Calculated properties

* MgSnO3 (R-3), R-3 order with 38% unlike pairs: MACE-MPA-0 (machine-learned potential) E_form -2.18 eV atom⁻¹
* CdBe4Au3 (#146): r2SCAN meta-GGA E_form -0.02 eV atom⁻¹
* InGa3Te2Se2 (#156): PBE+D3(BJ) E_form -0.40 eV atom⁻¹
* MnPdPt3Ni3 (#99): r2SCAN meta-GGA (remark: doubtful: it includes the strain energy of another functional's geometry) E_form -0.18 eV atom⁻¹
* α-Ga4GeO8: r2SCAN meta-GGA (remark: doubtful: it includes the strain energy of another functional's geometry) E_form -2.05 eV atom⁻¹
* CdBe3S2Te2 (#35): SevenNet-0 (machine-learned potential) E_form -0.54 eV atom⁻¹
* AuAg3 (#194): revPBE+D3(BJ) (remark: doubtful: it includes the strain energy of another functional's geometry) E_form -0.04 eV atom⁻¹
* InAlSe3 (#155): DFT (PBEsol) E_form -0.62 eV atom⁻¹
* CuZnCl4 (#115): PBE+D3 (remark: doubtful: it includes the strain energy of another functional's geometry) E_form -0.90 eV atom⁻¹
* Sc2Ti2O7 (Fd-3m): MACE-MPA-0 (machine-learned potential) E_form -3.34 eV atom⁻¹
* Sn2SSe3 (P3m1): DFT-LDA (remark: doubtful: it includes the strain energy of another functional's geometry) E_form -0.40 eV atom⁻¹
* In3Ag5O4 (#12): SevenNet-0 (machine-learned potential) E_form -0.30 eV atom⁻¹
* FeNi3B2 (#42): PET-OMat-S (machine-learned potential) E_form -0.25 eV atom⁻¹
* Cd2SbBr (P3m1): SevenNet-0 (machine-learned potential) E_form -0.38 eV atom⁻¹
* Ta2O5 (#55): DFT (PBEsol) (remark: doubtful: it includes the strain energy of another functional's geometry) E_form -2.79 eV atom⁻¹; vs expt.: Ta2O5 (β, orthorhombic): formation enthalpy = -2047.3 kJ/mol
* β-Sn3N4: DFT (PBE) (remark: doubtful: it includes the strain energy of another functional's geometry) E_form 0.34 eV atom⁻¹
* Al6O (#166): MACE-MPA-0 (machine-learned potential) E_form -0.45 eV atom⁻¹
* Ba2TiTaO6 (#123): DFT (PBEsol) E_form -3.14 eV atom⁻¹
* HgAgBrI (#156): MACE-MPA-0 (machine-learned potential) (remark: doubtful: it includes the strain energy of another functional's geometry) E_form -0.24 eV atom⁻¹
* In2Ga2SeTe3 (#42): DFT-LDA E_form -0.30 eV atom⁻¹
* 2H delafossite CuGaO2: r²SCAN+D3(BJ) (remark: doubtful: it includes the strain energy of another functional's geometry) E_form -1.54 eV atom⁻¹
* Pb2HfTiO6 (P4/mmm): revPBE E_form -2.40 eV atom⁻¹
* V10Ge3Si3 (#189): r2SCAN meta-GGA E_form -0.46 eV atom⁻¹
* Ag2CuIn (#156): DFT (PBE) (remark: doubtful: it includes the strain energy of another functional's geometry) E_form 0.15 eV atom⁻¹
* GeSnO2 (P4/nmm): rev-vdW-DF2 E_form -1.33 eV atom⁻¹
* Li2FeS3 (#12): DFT (PBEsol) E_form -0.83 eV atom⁻¹
* Pb2SSe (P4/nmm): MACE-MPA-0 (machine-learned potential) (remark: doubtful: it includes the strain energy of another functional's geometry) E_form -0.55 eV atom⁻¹
* Ga2AlP2As (#119): r2SCAN meta-GGA (remark: doubtful: it includes the strain energy of another functional's geometry) E_form -0.57 eV atom⁻¹
* cubic Laves phase NaAu2: DFT-LDA E_form -0.32 eV atom⁻¹
* MgNiV4O8 (Cc): PBE+U E_form -2.44 eV atom⁻¹
* Rb3As5O9 (#157): MACE-MPA-0 (machine-learned potential) E_form -1.57 eV atom⁻¹
* HfTi3Si2Ge2 (Pmm2): BLYP E_form -0.28 eV atom⁻¹